- HfO6PtSr2 (space group C2/m): SCAN+rVV10 calculated widest gap near the Fermi level 2.196 eV, calculated gap between filled and empty levels 2.196 eV